First-principles data

At the LAK on r2SCAN geometries level, an O atom (bonded to 2 In, 1 Ga and 1 Zn; 3.99 Å from the defect) at interstitial H (charge -1; as H on metal; nearest metals Zn at 1.9 Å, In at 1.9 Å, In at 2.1 Å, In at 3.2 Å and In at 3.3 Å) in amorphous In-Ga-Zn-O (In:Ga:Zn = 2:2:1) (remark: such values missed their lab check; a learned potential made the glass; usually not the lowest form at this charge) shows an oxygen-17 quadrupolar coupling C_Q of -2.85 MHz.